| Crystal | Symmetry | Case | Theory | Remark | Result |
|---|---|---|---|---|---|
| wurtzite GaN with 16.7% Lu on the cation sublattice | - | Ga₄₀Lu₈N₄₈ SQS (one configuration), (0001) film strained biaxially by +2%, homogeneous +P to -P or reverse switching through the layered hexagonal structure | HSE06 on r2SCAN+rVV10 geometries | not checked against measurements | energy barrier for polarization reversal 373.3 meV per formula unit |
| gas-phase dissociation Mo(NtBu)2Me → Mo(NtBu)Me + NtBu | - | - | r2SCAN-D4//ωB97X-D3(BJ) | not checked against measurements; the double hybrid and the other functionals disagree | bond dissociation energy D_0 4.74 eV |
| gas-phase reaction Y(OiPr)3 → Y(OH)(OiPr)2 + propene | - | - | r2SCAN-D4//PBE0-D3(BJ) | not checked against measurements | molar enthalpy of reaction, Δ_rH_m, at 298 K 67.8 kJ/mol |
| a-In-Zn-O (cation ratio In:Zn = 1:1) | - | Zn atom (bonded to 4 O; 3.50 Å from the defect) at an O vacancy (charge 0; the missing O was bonded to 3 In; nearest metals In at 1.8 Å, In at 1.9 Å, In at 2.7 Å, Zn at 3.0 Å and Zn at 3.3 Å) | DFT (r2SCAN) | not checked against measurements; a learned potential made the glass; with the core hole its sign may differ | initial-state zinc 1s core-electron binding energy minus its mean value in the film without defects 0.30 eV; change in the atom's initial-state Zn 1s binding energy on introducing the defect -0.13 eV |
| β-Si₃N₄(0001) with NH₂ and NH coverages of 6.0 and 6.0 nm⁻² | - | band of the Si-N stretch of NH2 bonded to Si (mixed with the motion of the slab's own bonds; 2 modes per cell) at the reacting site before the step N-H* + HfCp(NMe2)3 → N-Hf(C5H5)(NMe2)2* + HNMe2, cell area 1.5 nm² | DFT (PBEsol) | not checked against measurements | infrared intensity per cell for polarization perpendicular to the surface 36 km/mol |
| AlMe2Cl adsorbed on hydroxylated monoclinic HfO2(001), with 7.6 bridging OH per nm² | - | molecularly adsorbed at 0.95 per nm² | r2SCAN+rVV10 | - | q_ads (Bader, net) 0.08 e; E_vac(after adsorption) − E_vac(before adsorption) 0.23 eV |
| SiF₄/H:4H-SiC(0001), with each top-layer Si bonded to a single H | - | molecularly adsorbed at 1.02 per nm² | HSE06-D3//r2SCAN+rVV10 | not checked against measurements | binding energy to the surface (negative if bound) -0.23 eV |
| bare Cu(100) surface | - | ordered monolayer of the thiol C4H10S (R-SH → RS* + ½ H2, R = butyl) | optB88-vdW on rev-vdW-DF2 geometries | not checked against measurements; without the metal adatoms that real thiolates bind; a small difference, which magnifies errors | ΔE per added molecule (3.94 → 4.51 molecules/nm², ΔE < 0 favorable) -1.9 eV; ΔE per added molecule (4.51 → 5.26 molecules/nm², ΔE < 0 favorable) -1.4 eV |
| gas-phase reaction PtMe2(PMe3)2 → PtMe2(PMe3) + PMe3 | - | - | a collision-limit estimate on PBE0-D3(BJ) | not checked against measurements | log10(k∞,max/s⁻¹) at 200 °C -1.0; log10(k∞,max/s⁻¹) at 300 °C 2.7; log10(k∞,max/s⁻¹) at 400 °C 5.2 |
| HfN (hafnium nitride) | Fm-3m | under (001)[110] shear, all other stress components relaxed | DFT (r2SCAN) | - | strain along the plane normal under 1.4% shear 0.0 %; strain along the plane normal under 3.5% shear 0.0 %; strain along the plane normal under 7% shear 0.1 %; strain along the plane normal under 10.5% shear 0.2 %; strain along the plane normal under 14% shear 0.5 %; strain along the plane normal under 17.5% shear 0.9 % |
| C₂H₄* + O* -> CH₂CH* + OH* on Co (0001) | - | - | harmonic transition-state theory on rev-vdW-DF2 | this method missed its lab check on barriers | lg(k_f/s⁻¹) at 200 °C, site-normalised, unit coverages 2.0; lg(k_f/s⁻¹) at 300 °C, site-normalised, unit coverages 3.9; lg(k_f/s⁻¹) at 400 °C, site-normalised, unit coverages 5.2; 300 °C reverse rate constant per site at unit coverages, log10(k/s⁻¹) 6.4 |
| reaction [NiF₃(H₂O)₃]⁻ + F⁻ ⇌ [NiF₄(H₂O)₂]²⁻ + H₂O in aqueous solution | - | - | ωB97M-V/SMD//B3LYP-D4 with no outer waters | this method missed its lab check; the method's mean absolute error on like measurements is 8.1 log units; a species may have a lower form | log K for binding at 25 °C 6.0; Δ_rG° at 25 °C -34.5 kJ/mol |
| I⁻ formation from gaseous TaOI by electron-induced ion-pair dissociation, leaving TaO⁺ | - | - | CCSD(T)//ωB97X-D3(BJ) | not checked against measurements; a ground state's spin is unsure | thermodynamic threshold (T = 0 K) 7.78 eV |
| gaseous Ga(Me-amd) | - | name: (N,N'-dimethylacetamidinato)gallium | CCSD(T)//ωB97X-D3(BJ) | not checked against measurements | IP_vert 7.70 eV; AIE 7.34 eV |
| the gas-phase ligand exchange NbBr5 + Zn(C2H5)2 → Nb(C2H5)Br4 + Zn(C2H5)Br | - | - | PW6B95-D3(BJ)//ωB97X-D3(BJ) | not checked against measurements | H(products) − H(reactants) at 298 K -66.6 kJ/mol |
| gas-phase transition state [Al(CH₃)₃···Si(NH₂)(OSiH₃)₃]‡ leading to Al(NHSi(OSiH₃)₃)(CH₃)₂ + CH₄ | - | singlet path; second reactant: a molecular model of an amino group on oxide; surface modeled: silicon oxynitride | ωB97X-D3(BJ) | - | d(Al–C) of the breaking bond 2.14 Å; Mayer bond order for the Al-C bond being cleaved 0.67; d(H–N) of the breaking bond 1.29 Å; Mayer bond order for the H-N bond being cleaved 0.38; distance between the Al and N atoms of the bond being made 1.96 Å; BO_Mayer(Al–N) of the forming bond 0.59 |